DFT results

Al4PAsSb2 in Pmm2
functional: HSE06 hybrid DFT
calculated widest gap in the density of states around E_F: 1.261 eV
calculated energy separation between the highest filled and lowest empty states: 1.261 eV

SrMgGa4(11-20) in P-6m2, 11.0 Å film
functional: DFT (PBEsol)
electron work function: 3.70 eV

AgSbS(100) in Pnma, 18.5 Å film
functional: HSE12s+SOC
calculated minimum direct band gap: 1.238 eV

NbTi5O12 in C2/m, neutral Ti vacancy (site 2 of 3), 36-atom cell
functional: HSE06 hybrid DFT
N(E) within ~0.4 eV of E_F: 0.245 states/eV per atom

InSbGeTe4 in R3m, freestanding sheet, 1 layer
functional: DFT-LDA
cleaving energy: 0.31 J m⁻²

ZrTi3C2Se2 in P3m1
functional: optPBE-vdW
compression modulus: 154 GPa

Ca3Mg2Al7 in C2/m
functional: PET-MAD-S 1.6 (machine-learned potential)
compression modulus: 54 GPa

C49-TiSi2, point defect Mo_Ti, 25% Mo
functional: optB86b-vdW
N(E) within ~0.4 eV of E_F: 0.420 states/eV per atom

Ca2CdI6 in P-31m, freestanding sheet, 4 layers
functional: r2SCAN+rVV10
electron affinity χ: 3.81 eV

Cs4RhO4 in C2/m
functional: DFT (PBEsol)
θ_D^el: 170.1 K

Rb2As2SSe3 in P1, point defect Se_S×, 32-atom cell, from the pure elements
functional: HSE06 hybrid DFT
E_f: 0.10 eV

YCu3Ga2 in P6_3/mmc, point defect Vac_Cu× (7-fold site), 36-atom cell
functional: r2SCAN meta-GGA
N(E) within ~0.4 eV of E_F: 0.421 states/eV per atom